Calculated properties

rev-vdW-DF2 predicts that the band of the Si-O stretch of O bonded to Mo and Si (mixed with the Mo-O stretch of O bonded to Mo and Si; one mode per cell) at the reacting site after the step O-MoCl4* + H2O → O-MoCl3(OH)* + HCl (earlier: MoCl5 binds at O-H and loses Cl as HCl) on alpha-cristobalite SiO2 (101) surface carrying 4.9 × 10¹⁴ single silanols/cm² (1.6 nm² cell) (remark: such values missed their lab check in r2SCAN+rVV10; the product may have lower forms) has a band position (harmonic approximation) of 946 cm-1.